Computed values

Q: What does ωB97X-D3(BJ) give for gaseous Ti(GeH3)(NMe2)3 (name: tris(dimethylamido)(germyl)titanium)?
A: The Hirshfeld charge of the titanium atom is 0.41 e, the Hirshfeld charge on the germyl ligand is -0.23 e and the Hirshfeld charge per dimethylamido ligand is -0.06 e.